Calculated properties

cubic Si4C3Ge in P-43m, cubic (-3% biaxial strain parallel to (001)) was studied in r2SCAN, where its energy relative to the unstrained cell equals 24.43 meV/atom and its mean in-plane stress, positive in tension equals -10.64 GPa.
Within SevenNet-l3i5+D3(BJ) (machine-learned potential), trigonal TiP2O6F2 in P-3m1, trigonal (-1.5% biaxial strain parallel to (0001)) is found to have a volume of 12.9 Å³ per atom.
Within r2SCAN+rVV10, monoclinic HfTiSe3S in C2, monoclinic is found to have a volume of 23.1 Å³ per atom.
Within HISS, orthorhombic CoCuSn8 in C222, orthorhombic is found to have a density of states within about 0.2 eV of the Fermi level of 0.287 states/eV per atom.
monoclinic Ag2PbTiS2Se2 in C2, monoclinic was studied in r2SCAN, where its volume equals 24.8 Å³ per atom.
Within r2SCAN, In2GaAl2N5 in R3m (+2% uniaxial strain along [1-100], other dimensions held) is found to have a mean distance to the nearest neighbour of 1.956 Å, a shortest distance from Ga to its first shell of neighbours of 1.958 Å and a longest distance from Ga to its first shell of neighbours of 2.023 Å.
Sc2Mn3Ir in R-3m was studied in PBEsol, where its density equals 8.785 g/cm³, its mean distance to the nearest neighbour equals 2.552 Å, its lattice constant a equals 4.762 Å, its lattice constant c equals 12.90 Å and its mean distance from the Mn site to its 6 nearest neighbours equals 2.438 Å.
Within LDA, C15b MgCu4Sn is found to have a density of states within about 0.2 eV of the Fermi level of 0.145 states/eV per atom.